Computed values

r²SCAN+rVV10 predicts that Mg/Nb co-doped tetragonal ZrO2 (P42/nmc) with 6.25% Mg and 12.5% Nb on the cation sites (stress-free, one quasi-random Zr26Nb4Mg2O64 cell) has a Z*(Nb), mean of 6.31 e, a Z*(Zr), mean of 5.44 e, a Z*(Mg), mean of 2.35 e and a Z*(O), mean of -2.68 e.